YSiB3O8 (space group P212121, no. 19) was studied in DFT-LDA, where its E_form equals -3.12 eV/atom.
Within r²SCAN, thallium(I) borohydride (space group Pnma, no. 62) is found to have a Raman scattering efficiency of the strongest peak in the 1800–2800 cm⁻¹ range of 468.1 10⁻⁹ per cm and steradian.